First-principles data

Task: estimate the r²SCAN+rVV10 result for the etch step (*N)(*O)2Si(OH) + H2O(g) → (*O)2Si(OH)2 + *NH (H2O breaking the Si-N back bond) on Si2N2O (amorphous, surface groups per nm²: 1.7 NH2, 3.4 OH, 3.4 NH) (at the Si that starts bonded to O at 1.62, O at 1.63, O at 1.63 and N at 1.71 Å, whose 1.71 Å bond breaks, 1.18 nm² cell) (remark: one patch of a glass that a learned potential made; one site of one small amorphous model; the surface is metastable, as it has a lower form).
Answer: Hirshfeld charge at the saddle point on the Si atom taking part in the reaction 0.54 e, Hirshfeld charge at the saddle point on the O atom taking part in the reaction -0.26 e and Hirshfeld charge at the saddle point on the H atom taking part in the reaction 0.08 e